Simulation summary

formula	symmetry	case	functional	remark	result	measured
fluorite-type radium difluoride	-	(110) surface, 11.2 Å film	HSEsol	-	E_vac − E_VBM 7.54 eV	-
S7SeSn3Ta	P3m1	antimony at the tantalum position, 1 in 4	PET-OMat-S (machine-learned potential)	doubtful: it includes the strain energy of another functional's geometry	substitution energy 1.60 eV	-
melilite-type MnO7Si2Sr2	-	neutral antisite strontium on the manganese sublattice, 48-atom cell	HSE	-	calculated largest gap near E_F 3.903 eV; calculated energy gap between occupied and unoccupied states 3.903 eV; net spin magnetisation per cell 15 Bohr magnetons; maximum site-projected spin moment 4.242 Bohr magnetons	-
gadolinium monobismuthide (GdBi)	Fm-3m	-	GGA-PBEsol	doubtful: the average over energy may be far from the value at the Fermi level itself, and can even change the other way	density of states within about 0.2 eV of the Fermi energy 0.222 states/eV per atom; near-E_F spin polarization -23.44 %	-
GdCuGa3	I4mm	(100) surface, 6.1 Å film	GGA-PBEsol	-	net magnetic moment μ 1.42 Bohr magnetons per atom	-
Nb2Cu4AlGa	P4/mmm	-	HSE	-	density of states within about 0.4 eV of the Fermi energy 0.371 states/eV per atom	-
Ag5Pd6Sn	P2/m	neutral antisite tin on the silver sublattice (next to 2 Ag, 8 Pd and 2 Sn), 24-atom cell	r²SCAN	-	average displacement of first-nearest-neighbor atoms away from the defect site -0.014 Å; maximum host-atom displacement 0.138 Å	-
HfTaS2Se2	-	V substituting for Hf in a sheet, 1 in 6	HSE	-	calculated largest gap near E_F 0.606 eV; calculated energy gap between occupied and unoccupied states 0.606 eV; net spin magnetisation per cell 1 Bohr magnetons; maximum site-projected spin moment 2.312 Bohr magnetons	-
AlNaSe2	I-42d	(110) surface, 7.0 Å film	rev-vdW-DF2	doubtful: it includes the strain energy of another functional's geometry	E_surf 0.53 J m-2	-
Fe2Si4Zr3	C2/m	(010) surface, 7.8 Å film	SevenNet-0 (machine-learned potential)	-	E_surf 1.98 J m-2	-
Sb2SeY3	P-3m1	iodine at the selenium position, 1 in 4	GGA-PBEsol	-	substitution energy 1.88 eV	-
In6GaNAs6	Cm	neutral In vacancy (site 5 of 6), 42-atom cell, from the pure elements	MACE-MPA-0 (machine-learned potential)	-	E_f 2.09 eV	-
CoHf2Ni6	C2/m	(001) surface, 5.9 Å film	GGA-PBEsol	-	work function 4.97 eV	-
CrMo5N8W2	P3m1	-	PET-OMat-S (machine-learned potential)	-	formation energy from the elements -0.44 eV/atom	-
In6LaMg2PrPt2	Pmm2	-	GGA-PBEsol	-	calculated bandgap 0.00 eV	-
S6Se4Sn4Ta	P3m1	phosphorus at the sulfur position (site 6 of 6), 1 in 18	r2SCAN+D3(BJ)	-	density of states within about 0.4 eV of the Fermi energy 0.291 states/eV per atom	-
B8CrFeLa2	Amm2	-	PET-OMat-S (machine-learned potential)	-	volume per atom 10.7 Å³/atom	-
zirconium(IV) oxide (ZrO2)	C2/m	-	r²SCAN	-	formation energy from the elements -3.71 eV/atom	ZrO2 (α, P21/c): formation enthalpy = -1094 kJ/mol, or -3.7799 eV/atom (298 K)
Br2HTl	-	(100) film, about 7 Å thick (on the ordered crystal's own axes), with Cl for the outermost Br	HSE	-	calculated bandgap 3.72 eV	-
lanthanum indium oxide (LaInO3)	P21/m	(010) surface, 8.2 Å film	HSE	-	avg. NN distance r_NN 2.115 Å; distance between the top and bottom atomic planes of the slab 6.281 Å; shortest interatomic distance 2.014 Å	-
YTi2Rh2	I4/mmm	neutral Y vacancy, 25-atom cell, from the pure elements	GGA-PBEsol	-	E_f 3.91 eV	-
FeIr4Ru4	I4/mmm	(101) surface, 6.8 Å film	GGA-PBEsol	-	work function 5.06 eV	-
diantimony triselenide (Sb2Se3)	-	sheet	GGA-PBEsol	-	E_vac − E_VBM 5.17 eV	-
CoGeMo	Pnma	(001) surface, 10.4 Å film	SevenNet-l3i5 (machine-learned potential)	-	E_surf 1.99 J m-2	-